Q: What does RPBE on rescaled r2SCAN geometries give for C trapped at a vacancy of N in TiAlN2 (I4_1/amd, No. 141) (remark: not checked against measurements)?
A: The log10 of the vacancies per host atom needed to trap half of the C (100 °C) is -80.4, the log10 of the vacancies per host atom needed to trap half of the C (400 °C) is -44.6 and the log10 of the vacancies per host atom needed to trap half of the C (800 °C) is -27.9.